Simulation summary

Calculations on non-crystalline silicon magnesium oxynitride (Si0.69Mg0.31O0.461N0.819) with r2SCAN+rVV10 (remark: a learned potential made the glass) yield a ρ of 2.90 g/cm3.
Calculations on amorphous Fe59B24Ni17 with r2SCAN meta-GGA (remark: a learned potential made the glass) yield a specific heat capacity in the harmonic approximation at 500 K of 0.513 J/g·K and a specific heat capacity in the harmonic approximation at 600 K of 0.523 J/g·K.